According to PBEsol, SnLu2MgO6 (R-3, no. 148) has a C33 of 164.5 GPa, a C44 of 59.83 GPa, an isotropic Poisson ratio (VRH) of 0.267, a vL (polycrystal) of 5.130 km/s, a polycrystalline transverse sound velocity of 2.894 km/s and a Debye temperature from elastic constants of 413.4 K.

According to PBEsol, Zr4RuPd (P4/mmm) has a C33 of 174.1 GPa, a C44 of 68.17 GPa, an intraband plasma frequency ωp (isotropic average) of 4.158 eV, a free-carrier plasma energy in the ab plane of 4.533 eV, an unscreened plasma frequency along c of 3.281 eV and a ⟨ρλ⟩ (orientational average) of 11.84 10⁻¹⁶ Ω m².

According to HSE06, Rh4NiIrAl6 (I4/mmm) has a C33 of 355.6 GPa, a C44 of 121.8 GPa, an isotropic Poisson ratio (VRH) of 0.295, a vL (polycrystal) of 6.312 km/s, a polycrystalline transverse sound velocity of 3.405 km/s and a Debye temperature from elastic constants of 481.7 K.

At the HSEsol level, AlNbZr (P63/mmc, no. 194) shows a C33 of 323.3 GPa, a C44 of 65.25 GPa, an isotropic Poisson ratio (VRH) of 0.271, a vL (polycrystal) of 6.237 km/s, a polycrystalline transverse sound velocity of 3.498 km/s and a Debye temperature from elastic constants of 440.4 K.